DFT results

Calculations on Cd3 O5 Sr2 (Cmmm, #65) with DFT-PBEsol yield a min. optical phonon freq. at Γ (imag. as negative) of -182.5 cm⁻¹.